First-principles data

Zr2Pd (I4/mcm) was studied in r2SCAN, where its theoretical electronic band gap equals 0.00 eV.